Simulation summary

| Crystal | Symmetry | Theory | Remark | Result |
|---|---|---|---|---|
| Cu$_2$Nb$_3$O$_{10}$ | Pbcn, #60 | DFT (r2SCAN) | the magnetic order is undecided | site magnetic moment (max.) 0.89 μ_B; net magnetization 0.21 T; abs(P(E$_F$)) 100 %; energy of the lowest non-ferromagnetic order relative to the ferromagnetic state 0.2 meV per magnetic atom |
| Rb$_5$CuPu$_6$Cl$_{36}$ | R3, #146 | r2SCAN+U | the magnetic order is undecided | site magnetic moment (max.) 3.41 μ_B; net magnetization 0.04 T; energy of the lowest non-ferromagnetic order relative to the ferromagnetic state -1 meV per magnetic atom |
| Cu$_3$HfTa$_3$O$_{12}$ | P2/c, #13 | DFT (r2SCAN) | the magnetic order is undecided | site magnetic moment (max.) 0.50 μ_B; net magnetization 0.11 T; abs(P(E$_F$)) 100 %; energy of the lowest non-ferromagnetic order relative to the ferromagnetic state 2 meV per magnetic atom |
| Sr$_4$VO$_6$ | R-3c, #167 | DFT (r2SCAN) | - | site magnetic moment (max.) 0.78 μ_B; net magnetization 0.00 T; energy of the lowest non-ferromagnetic order relative to the ferromagnetic state -4.8 meV per magnetic atom |